Crystal & Space group & System & Theory & Remark & Result \\
\hline
ordered Hf0.5Zr0.5O2 & Pc, monoclinic & carbon-on-oxygen substitution, on the O site with 2 Hf + 2 Zr neighbours at a mean 2.19 Å, and after electron capture on the O site with 2 Hf + 2 Zr neighbours at a mean 2.19 Å, net spin 0 μB at charge +4 and 1 μB at charge +3, metastable at charge +3 & HSE06 & it has rearranged away from the named sites; the host also self-traps holes; from an extrapolated curve; such barriers missed their lab check, and real ones can be far lower & Marcus-theory energy barrier to hole capture, initial charge +3 1.86 eV \\
4H-SiC & P63mc, hexagonal & complex formed by a scandium-on-silicon substitution and a silicon monovacancy, both on k sites of Si, spin moment 1 μB in charge state 0 and 2 μB in charge state -1 & DD-r2SCAN & the same atoms are lower as another defect; the spin is unsure; may be a broken-symmetry spin state; such barriers missed their lab check, and real ones can be far lower & Marcus barrier for conduction-band electron capture by the 0 charge state 1.58 eV; Marcus-theory energy barrier to hole capture, initial charge -1 0.40 eV \\
m-ZrO2 & - & arsenic-on-oxygen substitution, 3-coordinate O site, mean O–Zr bond length 2.09 Å, spin-only moments 0 μB (charge +5) and 1 μB (charge +4), charge +4 in a higher-lying local minimum & HSE06 & it has rearranged away from the named sites; one charge is never the lowest (negative U); such barriers missed their lab check, and real ones can be far lower & Marcus barrier for conduction-band electron capture by the +5 charge state 0.38 eV \\
alpha-Al2O3 & R-3c, rhombohedral & sodium-on-aluminum substitution, spin-polarized, total moment 1 μB at charge state -1 and 0 μB at charge state -2 & r2SCAN & less sure for a partly filled level; such barriers missed their lab check, and real ones can be far lower & Marcus-theory energy barrier to hole capture, initial charge -2 0.04 eV \\
cubic GaP & - & rhodium-on-gallium substitution, spin-polarized, total moment 1 μB at charge state +1 and 0 μB at charge state 0 & HISS & the spin is unsure; a lower electronic state was found; other motions may carry the capture; the carrier changes its orbital on the way; such barriers missed their lab check, and real ones can be far lower & Marcus barrier for conduction-band electron capture by the +1 charge state 2.42 eV \\
diamond cubic Si & Fd-3m, cubic & complex formed by a substitutional gold impurity and the sodium interstitial, N↑ − N↓ equivalent to 0 μB at q = 0 and 1 μB at q = -1, higher-lying local minimum at q = 0 & HSE06 & the spin is unsure; a lower electronic state was found; other motions may carry the capture; the carrier changes its orbital on the way; such barriers missed their lab check, and real ones can be far lower & Marcus-theory energy barrier to hole capture, initial charge -1 0.52 eV \\